Computed values

Cu(dmap)2 adsorbed on Cu(111), dmap: 1-dimethylamino-2-propoxide
functional: optB88-vdW//rev-vdW-DF2
remark: the same calculation in rev-vdW-DF2 missed its lab check
binding energy to the surface (negative if bound): -2.51 eV
formation energy relative to Cu(s), CH4(g), H2O(g), NH3(g) and H2(g): 7.78 eV

P21/c ZrO2 with N substituting on 3.12% of anion sites, charge-balanced by O vacancies at 1.56% site concentration, stress-free, Zr32O61N2 cell
functional: DFT-r2SCAN
remark: not checked against measurements
orientationally averaged ε∞: 4.93

a-InGaZnO (In:Ga:Zn = 5:1:3), O atom (bonded to 3 In and 1 Zn; 3.42 Å from the defect) at interstitial H (charge -1; as a hydroxyl; nearest metals Zn at 2.4 Å, Zn at 2.4 Å, In at 2.7 Å, In at 2.7 Å and Ga at 2.7 Å)
functional: DFT-r2SCAN
remark: not checked against measurements; a learned potential made the glass; it may ionize in a larger cell; metals trap two of the electrons, and in HSE06 such forms are almost never as stable as charge +1; without the cell's charged background, about 0.2 eV higher per unit of positive charge; with the core hole its sign may differ
O 1s binding energy shift without final-state effects, relative to the O average in the defect-free film: 0.24 eV
change in the atom's initial-state O 1s binding energy on introducing the defect: 0.13 eV

O_Mo in Mo3Si(110) (Si-terminated, site depth 1.5 Å), O relaxes off the site
functional: rev-vdW-DF2
remark: this method missed its lab check on pure metals; metastable, as the impurity lies lower away from the site
O-for-Mo substitutional energy with μ(O) = E(H2O, gas) − E(H2, gas) and μ(Mo) = E(solid Mo) per atom: 1.76 eV
energy change on moving the impurity to this site from an equivalent site 4.1 Å below the surface: -0.95 eV

reaction Cu(dmap)* + H* → Cu* + Hdmap* on Al-terminated θ-CuAl2(001), Hdmap: 1-dimethylamino-2-propanol, dmap: 1-dimethylamino-2-propoxide
functional: r2SCAN+rVV10//rev-vdW-DF2
remark: the same calculation in rev-vdW-DF2 missed its lab check; the saddle is only one stage's, and another may be higher; DFT didn't follow the whole path
Ea relative to separately adsorbed reactants: 1.87 eV

the gas-phase dissociative electron attachment e⁻ + SnHI → SnH⁻ + I
functional: CCSD(T)//ωB97X-D3(BJ)
remark: not checked against measurements
0 K thermochemical threshold energy: 1.45 eV

loss of one F atom from adsorbed Al(C2H5)F2 to the Al/Rh-terminated RhAl(110) surface, leaving Al(C2H5)F* and F*
functional: RPBE//rev-vdW-DF2
reaction barrier measured from the adsorbed reactant: 0.58 eV
energy of the activated complex relative to the reactant in the gas phase: -0.50 eV

amorphous indium-zinc oxide (1:3 In:Zn), Zn atom (bonded to 4 O; 2.88 Å from the defect) at interstitial H (charge -1; as H on metal; nearest metals Zn at 1.7 Å, Zn at 1.7 Å, Zn at 2.9 Å, In at 2.9 Å and Zn at 3.1 Å)
functional: HSE06 on r2SCAN geometries
remark: such values missed their lab check; a learned potential made the glass; usually not the lowest form at this charge
⁶⁷Zn quadrupolar coupling constant C_Q: -20.3 MHz

gas-phase reaction MoHI3 → MoI2 + HI
functional: transition-state theory on ωB97M-V
remark: not checked against measurements; unsure, as CCSD(T) disagrees; spin-contaminated; the products need a change of spin
base-10 logarithm of the high-pressure limiting rate constant (in s⁻¹) at 200 °C: -9.8
base-10 logarithm of the high-pressure limiting rate constant (in s⁻¹) at 300 °C: -5.6
base-10 logarithm of the high-pressure limiting rate constant (in s⁻¹) at 400 °C: -2.7

gaseous Zn(OiPr), name: isopropoxozinc
functional: CCSD(T)//ωB97X-D3(BJ)
remark: not checked against measurements
vertical ionisation energy (VIE): 8.17 eV
vertical EA: 1.49 eV
AEA: 1.73 eV
vertical detachment energy of the anion: 2.05 eV

the gas-phase reaction Hf(CH3O)3Cp + SiH3OH → Hf(OSiH3)(CH3O)2Cp + CH3OH, second reactant: a molecular model of a lone silanol, in its smallest model; surface modeled: silica
functional: r2SCAN-D4//ωB97X-D3(BJ)
remark: not checked against measurements
ΔH_rxn at 298 K: -23.4 kJ/mol

MoOF4 on Mo(111)
functional: r2SCAN+rVV10//rev-vdW-DF2
remark: the same calculation in rev-vdW-DF2 missed its lab check on binding energies; some starts fell apart, so it may be short-lived
adsorption Gibbs free energy ΔG_ads(T, p) at T = 200 °C and p = 10 Pa, harmonic approximation: -4.04 eV
adsorption Gibbs free energy ΔG_ads(T, p) at T = 300 °C and p = 10 Pa, harmonic approximation: -3.76 eV
adsorption Gibbs free energy ΔG_ads(T, p) at T = 400 °C and p = 10 Pa, harmonic approximation: -3.49 eV

amorphous In-Ga-Zn oxide (In:Ga:Zn = 4:1:1), In atom (bonded to 5 O at 2.00 to 2.63 Å), defect-free, quenched sample 2
functional: r2SCAN with semicore states
remark: such values missed their lab check, which had only other elements; a learned potential made the glass
quadrupole coupling constant C_Q of ¹¹⁵In: 180 MHz

surface reaction CHC(C)O* + O* ⟶ CC(C)O* + OH* on the Ru(10-15) slab
functional: harmonic transition-state theory on rev-vdW-DF2
remark: this method missed its lab check on barriers
log10 of the forward rate constant in site⁻¹ s⁻¹ at 200 °C and unit coverages: -2.8
log10 of the forward rate constant in site⁻¹ s⁻¹ at 300 °C and unit coverages: 0.0
log10 of the forward rate constant in site⁻¹ s⁻¹ at 400 °C and unit coverages: 2.1
lg(k_rev/s⁻¹) at 300 °C, site-normalised, unit coverages: 3.1

elemental silicon, complex formed by Ga at a substitutional site and Al at a substitutional site, charge 0, atom: Si with 3 Si at 2.34 to 2.37 Å and 1 Al at 2.40 Å, 2.4 Å from the defect
functional: PBEsol ΔSCF on r2SCAN geometries
remark: such values missed their lab check; one k-point can split like atoms by about 0.3 eV; the frozen core may make Si's shifts 10 to 20% too large
Si 2p core-electron binding energy shift (ΔCEBE) relative to the pristine lattice: -0.43 eV

face-centred cubic iridium (111) surface carrying one silicon adatom per surface cell, 102 Å² surface cell
functional: r2SCAN + Boltzmann transport
remark: this method missed its lab check
surface diffuseness 1 − p (0 = fully specular): 0.684
excess resistivity × film thickness per surface, thick-film limit: 4.01 μΩ cm nm
σ_diff per defect: 18.2 Å²
Δ(ρt) relative to the clean surface, per defect per nm²: 1.07 μΩ cm nm

h-BN-like AlN with 4.17% B substitution on the cation sublattice, layers constrained to be planar, clamped to the wurtzite phase's (0001) plane at +1% biaxial strain, one quasi-random Al46B2N48 cell
functional: r2SCAN+rVV10
effective coordination number (ECN) of Al: 3.7
mean interatomic distance from Al to its bonded neighbors: 1.842 Å
effective coordination number (ECN) of B: 3.0
mean interatomic distance from B to its bonded neighbors: 1.512 Å
effective coordination number (ECN) of N: 3.4
mean interatomic distance from N to its bonded neighbors: 1.808 Å

quartz (silicon dioxide) (P3_221), complex formed by interstitial O and Sn on the Si site, charge 0, C1 symmetry, local vibrational mode: the only one, in a phonon gap
functional: RPBE at r2SCAN's lattice
remark: its lab check passed, but had no case like this
wave number within the harmonic approximation: 886 cm-1

monoclinic hafnium dioxide (P2_1/c), Fe on the Hf site, in its lowest form at each charge
functional: DFT-HSE06
remark: the supercell may bias an open shell's anisotropy; not checked against measurements
sensitivity of the defect formation energy to biaxial tensile strain in the (001) plane, charge state -2, electron chemical potential at the VBM: -92 meV/%
formation energy change per unit tensile strain under [100] uniaxial stress, q = -2, EF at the valence band maximum: -93 meV/%

AlI3(ads) → AlI2(ads) + I(ads) on Al-terminated Al3Ti(110)
functional: RPBE//rev-vdW-DF2
remark: this method puts whole depositions too far uphill
ΔEr (each adsorbed species calculated separately): -0.14 eV

amorphous In-Ga-Zn oxide (In:Ga:Zn = 2:2:1), Ga atom (bonded to 4 O; 3.71 Å from the defect) at interstitial H (charge -1; as H on metal; nearest metals In at 1.9 Å, In at 2.0 Å, Ga at 2.8 Å, Ga at 3.0 Å and In at 3.3 Å)
functional: DFT-r2SCAN
remark: not checked against measurements; a learned potential made the glass; usually not the lowest form at this charge; without the cell's charged background, about 0.2 eV higher per unit of positive charge; with the core hole its sign may differ
Ga 1s binding energy shift without final-state effects, relative to the Ga average in the defect-free film: -0.14 eV
change in the atom's initial-state Ga 1s binding energy on introducing the defect: 0.05 eV

gaseous Zn(SiH3)2, name: bis(silyl)zinc
functional: binary-encounter-Bethe (BEB) theory on Hartree-Fock orbitals with an ωB97M-V threshold
remark: not checked against measurements
⟨σ_ion v⟩ for Maxwellian electrons at kT_e = 2 eV: 5.1e-16 m³/s
⟨σ_ion v⟩ for Maxwellian electrons at kT_e = 3 eV: 3.7e-15 m³/s
⟨σ_ion v⟩ for Maxwellian electrons at kT_e = 5 eV: 2.1e-14 m³/s
⟨σ_ion v⟩ for Maxwellian electrons at kT_e = 10 eV: 9.9e-14 m³/s

InH2 + I⁻ channel of DEA to gaseous InH2I
functional: ωB97M-V//ωB97X-D3(BJ)
remark: not checked against measurements
0 K thermochemical threshold energy: 0.08 eV

gas-phase dissociation ZrCl3(OiPr)⁻ → ZrCl3 + OiPr⁻
functional: ωB97M-V//ωB97X-D3(BJ)
remark: not checked against measurements
0 K dissociation energy: 4.36 eV